Computed values

elementary step CCHCH(O)CHC* + * → CCHCHO* + CHC* on Ir(111) by harmonic transition-state theory on rev-vdW-DF2 (remark: this method missed its lab check on barriers) → log10 of the forward rate constant in s⁻¹ (200 °C) 5.2, log10 of the forward rate constant in s⁻¹ (300 °C) 6.7, log10 of the forward rate constant in s⁻¹ (400 °C) 7.8, log10 of the backward rate constant in s⁻¹ (300 °C, per site at unit coverages) 5.7
dissociation of adsorbed SiF2I into SiF2* and I* on Si-terminated CoSi2(111) by harmonic transition-state theory on r2SCAN+rVV10//rev-vdW-DF2 (remark: the same calculation in rev-vdW-DF2 missed its lab check on barriers) → log10 of the forward rate constant in s⁻¹ (200 °C) 13.0, log10 of the forward rate constant in s⁻¹ (300 °C) 12.9, log10 of the forward rate constant in s⁻¹ (400 °C) 12.9, log10 of the backward rate constant in s⁻¹ (300 °C, per site at unit coverages) 8.8
surface reaction BF2_ads → BF_ads + F_ads on single-crystal Mo(110) by harmonic transition-state theory on r2SCAN+rVV10//rev-vdW-DF2 (remark: the same calculation in rev-vdW-DF2 missed its lab check on barriers) → log10 of the forward rate constant in s⁻¹ (200 °C) 9.7, log10 of the forward rate constant in s⁻¹ (300 °C) 10.2, log10 of the forward rate constant in s⁻¹ (400 °C) 10.5, log10 of the backward rate constant in s⁻¹ (300 °C, per site at unit coverages) 5.0
the reaction chd* → cyclo[CH2CHCHCHCHCH]* + H* on Rh(211), chd: 1,3-cyclohexadiene by harmonic transition-state theory on RPBE//rev-vdW-DF2 → log10 of the forward rate constant in s⁻¹ (200 °C) 7.6, log10 of the forward rate constant in s⁻¹ (300 °C) 8.5, log10 of the forward rate constant in s⁻¹ (400 °C) 9.1, log10 of the backward rate constant in s⁻¹ (300 °C, per site at unit coverages) 6.9, log10 of the reaction probability per collision from the gas (300 °C) 0.0
elementary step MoO(NH3)Cl4* → MoO(NH3)Cl3* + Cl* on β-Mo2N(001) (Mo/N termination) by harmonic transition-state theory on optB88-vdW//rev-vdW-DF2 (remark: the same calculation in rev-vdW-DF2 missed its lab check on barriers) → log10 of the forward rate constant in s⁻¹ (200 °C) 5.9, log10 of the forward rate constant in s⁻¹ (300 °C) 6.9, log10 of the forward rate constant in s⁻¹ (400 °C) 7.7, log10 of the backward rate constant in s⁻¹ (300 °C, per site at unit coverages) -12.3
the reaction Ti(CH3C(CH2)CH3)(N(CH3)2)2Cl* → Ti(N(CH3)2)2Cl* + CH3C(CH2)CH3* on Al-terminated Al3Ti(110) by harmonic transition-state theory on RPBE//rev-vdW-DF2 → log10 of the forward rate constant in s⁻¹ (200 °C) 11.3, log10 of the forward rate constant in s⁻¹ (300 °C) 11.8, log10 of the forward rate constant in s⁻¹ (400 °C) 12.2, log10 of the backward rate constant in s⁻¹ (300 °C, per site at unit coverages) -1.2
C6* (chain) → CCCCC* + C* on Ru(0001), chain-C6: a chain of bare carbon atoms by harmonic transition-state theory on r2SCAN+rVV10//rev-vdW-DF2 (remark: the same calculation in rev-vdW-DF2 missed its lab check on barriers) → log10 of the forward rate constant in s⁻¹ (200 °C) 0.6, log10 of the forward rate constant in s⁻¹ (300 °C) 2.7, log10 of the forward rate constant in s⁻¹ (400 °C) 4.1, log10 of the backward rate constant in s⁻¹ (300 °C, per site at unit coverages) -2.2
reaction Cu(hfac)(vtms)* → Cu(vtms)* + hfac* on Al-terminated θ-CuAl2(001) precovered with 21.9 Cu per nm², 1.83 nm² cell, hfac: hexafluoroacetylacetonate, vtms: vinyltrimethylsilane, SiC5H12 by harmonic transition-state theory on r2SCAN+rVV10//rev-vdW-DF2 (remark: the same calculation in rev-vdW-DF2 missed its lab check on clean surfaces' barriers; the surface itself rearranges; the layer rearranges into a lower form than its reference; it may split as it lands; the saddle has no imaginary mode on a rigid slab; counts from the reactant's rearranged layer; the layer is metastable; may be too fast, as any rise to the separated fragments isn't counted) → log10 of the forward rate constant in s⁻¹ (200 °C) 10.6, log10 of the forward rate constant in s⁻¹ (300 °C) 10.9, log10 of the forward rate constant in s⁻¹ (400 °C) 11.1
reaction Ni(Cp)* → Ni(cyclo[CCHCHCHCH])* + H* on Si-terminated NiSi2(111) by harmonic transition-state theory on optB88-vdW//rev-vdW-DF2 (remark: the same calculation in rev-vdW-DF2 missed its lab check on barriers) → log10 of the forward rate constant in s⁻¹ (200 °C) -4.4, log10 of the forward rate constant in s⁻¹ (300 °C) -1.3, log10 of the forward rate constant in s⁻¹ (400 °C) 0.9, log10 of the backward rate constant in s⁻¹ (300 °C, per site at unit coverages) -1.0
cleavage of a bond to I in SiI2N(C(CH3)(NCH3))(CH3)* forming SiIN(C(CH3)(NCH3))(CH3)* and I* on CoSi(100) terminated by a mixed Co/Si layer by harmonic transition-state theory on rev-vdW-DF2 (remark: this method missed its lab check on barriers; the saddle has no imaginary mode on a rigid slab) → log10 of the forward rate constant in s⁻¹ (200 °C) 12.8, log10 of the forward rate constant in s⁻¹ (300 °C) 12.9, log10 of the forward rate constant in s⁻¹ (400 °C) 12.9
cyclo[CH(SiCl2)CHCHCHCH]* decomposition to adsorbed cyclopentadienyl and SiCl2* over Si-terminated tetragonal MoSi2(112) by harmonic transition-state theory on r2SCAN+rVV10//rev-vdW-DF2 (remark: the same calculation in rev-vdW-DF2 missed its lab check on barriers; the surface itself rearranges) → log10 of the forward rate constant in s⁻¹ (200 °C) -0.3, log10 of the forward rate constant in s⁻¹ (300 °C) 2.2, log10 of the forward rate constant in s⁻¹ (400 °C) 4.0, log10 of the backward rate constant in s⁻¹ (300 °C, per site at unit coverages) 6.4
adsorbed NH3 + adsorbed Cl → adsorbed NH2 + adsorbed HCl on Al-terminated RuAl(100) by harmonic transition-state theory on r2SCAN+rVV10//rev-vdW-DF2 (remark: the same calculation in rev-vdW-DF2 missed its lab check on barriers; a lower minimum lies just before the saddle) → log10 of the forward rate constant in s⁻¹ (200 °C, per site at unit coverages) -5.2, log10 of the forward rate constant in s⁻¹ (300 °C, per site at unit coverages) -2.1, log10 of the forward rate constant in s⁻¹ (400 °C, per site at unit coverages) 0.0
the reaction CH3O* → CH3* + O* on Si-terminated C49-TiSi2(021) (axes a < c < b) by harmonic transition-state theory on optB88-vdW//rev-vdW-DF2 (remark: the same calculation in rev-vdW-DF2 missed its lab check on barriers) → log10 of the forward rate constant in s⁻¹ (200 °C) -1.5, log10 of the forward rate constant in s⁻¹ (300 °C) 1.0, log10 of the forward rate constant in s⁻¹ (400 °C) 2.8, log10 of the backward rate constant in s⁻¹ (300 °C, per site at unit coverages) -9.6
reaction Ni(CO)3* → Ni(CO)2* + CO* on Al/Ni-terminated NiAl(110) precovered with 5.3 Al(CH3) per nm², simulation cell of 0.94 nm² in the surface plane by harmonic transition-state theory on r2SCAN+rVV10//rev-vdW-DF2 (remark: the same calculation in rev-vdW-DF2 missed its lab check on clean surfaces' barriers; the barrier may be too low, as DFT didn't follow the whole path) → log10 of the forward rate constant in s⁻¹ (200 °C) 9.6, log10 of the forward rate constant in s⁻¹ (300 °C) 10.2, log10 of the forward rate constant in s⁻¹ (400 °C) 10.7, log10 of the backward rate constant in s⁻¹ (300 °C, per site at unit coverages) 3.1
cleavage of oxygen from surface-bound OSiO, with SiO and O both staying adsorbed, on tetragonal WSi2(112) terminated by silicon by harmonic transition-state theory on r2SCAN+rVV10//rev-vdW-DF2 (remark: the same calculation in rev-vdW-DF2 missed its lab check on barriers; the surface itself rearranges) → log10 of the forward rate constant in s⁻¹ (200 °C) 2.8, log10 of the forward rate constant in s⁻¹ (300 °C) 4.6, log10 of the forward rate constant in s⁻¹ (400 °C) 5.9, log10 of the backward rate constant in s⁻¹ (300 °C, per site at unit coverages) 10.8
reaction cyclo[CH2CH2CH2CH2CHCH]* → cyclo[CH2CH2CH2CHCHCH]* + H* on Al-terminated γ-TiAl(110) by harmonic transition-state theory on optB88-vdW//rev-vdW-DF2 (remark: the same calculation in rev-vdW-DF2 missed its lab check on barriers) → log10 of the forward rate constant in s⁻¹ (200 °C) 1.1, log10 of the forward rate constant in s⁻¹ (300 °C) 3.1, log10 of the forward rate constant in s⁻¹ (400 °C) 4.5, log10 of the backward rate constant in s⁻¹ (300 °C, per site at unit coverages) 2.0, log10 of the reaction probability per collision from the gas (300 °C) -7.6